Computed values

According to HSE, LuScSe₂ (R3m) has a volume of 21.3 Å³/atom.
At the r²SCAN level, Cr2In (I4/mmm) shows a volume of 14.4 Å³/atom.
At the optB88-vdW level, Cu₂STe₃Tl₂ (C2) shows a volume of 30.8 Å³/atom.
At the r²SCAN level, CuHf₂Rh (P4/mmm) shows a volume of 17.0 Å³/atom.
According to r²SCAN, BaCdSr₃Zn (Amm2) has a volume of 40.6 Å³/atom.
At the PET-OMat-S (machine-learned potential) level, HfN₂V (Pmmn) (remark: not the ground state) shows a volume of 10.4 Å³/atom.
According to GGA-PBEsol, Ba4Tl3InBi4 (Cm) has a volume of 38.6 Å³/atom.
At the GGA-PBEsol level, AlAsN₂Ti₄ (P6̄m2) shows a volume of 12.7 Å³/atom.
At the HSE level, CsRbLi2Te2 (P4mm) shows a volume of 34.1 Å³/atom.
At the rMS-RPBEl level, AuScTe₂ (R3m) shows a volume of 29.3 Å³/atom.
According to GGA-PBEsol, Rb2AcYTe3S (Pm) has a volume of 36.8 Å³/atom.
At the r²SCAN level, InMg₂N (R3̄m) shows a volume of 17.0 Å³/atom.
At the GGA-PBEsol level, Hf3Zr (Cmmm) shows a volume of 21.7 Å³/atom.
According to GFN1-xTB (tight binding), Br₄Cu₂Zn (P4̄2m) (P = 3 GPa) has a volume of 24.4 Å³/atom.
According to r²SCAN, CuNiSi₂Ta (I4̄m2) has a volume of 12.9 Å³/atom.
At the r²SCAN level, C₂TaZr (Pmmn) shows a volume of 12.0 Å³/atom.